First-principles data

Crystal	Space group	System	Theory	Calculated band gap [eV]	expt.
hexagonal MgSc$_2$C$_2$	P-6m2	biaxially strained by +1% in the (0001) plane, cell otherwise fixed	AM05	0.15	-
orthorhombic Ti$_2$VMoSi$_8$	C222	-	GGA-PBEsol	0.00	-
tetragonal LaFeSi	P4/nmm	uniaxial [110] strain of -0.5%	GGA-PBEsol	0.00	-
orthorhombic HfZrSi$_2$	Pmc2$_1$	strained +2.4% in shear between [001] and [010]	GGA-PBE	0.00	-
cubic HfNiGe	F-43m	ε$_{biax}$ = +1% in the (001) plane	GW (G0W0 from PBE)	1.08	-
tetragonal ZrGeO$_4$	P-4m2	at the lattice parameters of ZrTiO$_4$	GGA-PBE	0.71	-
tetragonal SnGeSe$_4$	I-4	ε$_{biax}$ = -0.75% in the (001) plane	GGA-PBE	1.39	-
monoclinic As$_4$N$_3$F$_3$	C2/m	-	PBE+rVV10L	0.39	-
HfZr2TiO8	I-4	+0.5% biaxial strain in the (110) plane	RPBE	3.34	-
rhombohedral PbSiC$_2$	R3m	ε$_{biax}$ = -1% in the (0001) plane	PBE0@PBE	1.87	-
BC2N	Pmm2	-1.5% biaxial strain in the (100) plane	LDA	1.70	unstrained BC2N (phase not stated): band gap 2.1 eV (indirect, high-resolution EELS)
Mg3ZnTe4	P-43m	-	WC	1.68	-
hexagonal In$_2$SeS	P-6m2	-	HSE	1.04	-
cubic HfSn$_5$N$_8$	F-43m	-	r²SCAN	1.28	-
BaCaSn2O6	P4/mmm	-	GGA-PBEsol	1.27	-
trigonal Al$_3$PAs$_2$	P3m1	-	GGA-PBEsol	1.26	-